DFT results

Formula, Space group, Case, Functional, Result
ordered HfW0.5Mo1.5N3, "P3m1, trigonal", -1.5% biaxial strain in the (0001) plane, PBEsol, mean atomic volume 10.1 Å³/atom
ordered Cd0.5Zn0.5Te, "P3m1, trigonal", -1.5% uniaxial strain along [11-20], PET-MAD-S 1.6 (machine-learned potential), mean atomic volume 31.6 Å³/atom
AgBiSCl2, "Cmcm, orthorhombic", -, HSE06@PBE, calculated direct band gap 2.180 eV
L12 Pd3Au, Pm-3m, +2% biaxial strain in the (110) plane, r²SCAN, mean atomic volume 15.9 Å³/atom